Calculated properties

Ba2RuInO6 (Fm-3m), +1% biaxial strain parallel to (111) by SevenNet-0 (machine-learned potential) (remark: not the ground state) → lowest ω_opt(Γ) (< 0 if imaginary) -56.97 cm⁻¹
HfPt2Zn (P4/mmm) by HSE → lowest ω_opt(Γ) (< 0 if imaginary) 70.92 cm⁻¹
BaCaCu2AsP (C2/m) by r²SCAN → lowest ω_opt(Γ) (< 0 if imaginary) 74.58 cm⁻¹
PdCo8 (I4/mmm), +3% biaxial strain parallel to (001) by r²SCAN → lowest ω_opt(Γ) (< 0 if imaginary) 131.4 cm⁻¹
Sc5Nb2O12 (C2/m), -1.5% biaxial strain parallel to (100) by PET-MAD-S 1.6 (machine-learned potential) → lowest ω_opt(Γ) (< 0 if imaginary) 105.0 cm⁻¹
TaNi6Sn (P4/mmm), (110) in-plane biaxial strain of +2%, no out-of-plane cell relaxation by PET-OMat-S (machine-learned potential) → lowest ω_opt(Γ) (< 0 if imaginary) 98.90 cm⁻¹
MgB2C2 (I4/mcm) by PET-OMAD-S (machine-learned potential) → lowest ω_opt(Γ) (< 0 if imaginary) -148.5 cm⁻¹
CsAuCdTe2 (Cmme) by r²SCAN → lowest ω_opt(Γ) (< 0 if imaginary) 17.17 cm⁻¹
TaNb5As2P4 (Imm2) by PET-OMAD-S (machine-learned potential) → lowest ω_opt(Γ) (< 0 if imaginary) 56.23 cm⁻¹
ScPOTeSe2 (P1) by GGA-PBEsol → lowest ω_opt(Γ) (< 0 if imaginary) 61.40 cm⁻¹
Mg3HgTe4 (P-43m) by optB88-vdW → lowest ω_opt(Γ) (< 0 if imaginary) 34.48 cm⁻¹
Hg2CuTi-type Ti2CoAl by r²SCAN (remark: doubtful) → lowest ω_opt(Γ) (< 0 if imaginary) 171.5 cm⁻¹
Nb3Au (Pm-3n), +1.5% biaxial strain in the (111) plane by r²SCAN → lowest ω_opt(Γ) (< 0 if imaginary) 75.57 cm⁻¹
BaAl2Sn3 (P6/mmm) by GGA-PBEsol (remark: doubtful: it relaxed to a cell whose proportions differ from the given one's by over 8%) → lowest ω_opt(Γ) (< 0 if imaginary) 32.15 cm⁻¹
Sc2Ru2Al (Immm), -0.8% biaxial strain parallel to (001) by GGA-PBEsol → lowest ω_opt(Γ) (< 0 if imaginary) 111.8 cm⁻¹
CuSc2O (R3m), +3% biaxial strain parallel to (0001) by r²SCAN → lowest ω_opt(Γ) (< 0 if imaginary) 146.1 cm⁻¹